We ran PBEsol on LaAg5S4 (space group C2/m) and found that its enthalpy of formation is -0.6 eV atom⁻¹.
When Ir4CuNi3 (space group P-1) is calculated with r²SCAN, the mean atomic volume is 13 Å³ per atom.